dipolar dissociation (DD) channel e⁻ + SFBr → F⁻ + [SBr]⁺ + e⁻ (gas phase) by B2GP-PLYP-D3(BJ)//ωB97X-D3(BJ) (remark: not checked against measurements) => thermochemical reaction threshold ΔE(0 K) 9.27 eV
gas-phase reaction B(allyl)Cl2 → BCl2 + allyl by PBE0-D3(BJ) => shortest B-C distance to the leaving group in the reactant geometry 1.562 Å, largest B-C separation between the centre and the leaving ligand in the reactant 3.657 Å, sum of Wiberg-Mayer bond orders to the leaving ligand 1.03, k_rel (relaxed force constant) of the bond undergoing dissociation 370 N/m, net charge on the dissociating ligand in the undissociated reactant from Bader analysis -0.60 e, electronic dissociation energy to frozen fragments 452 kJ/mol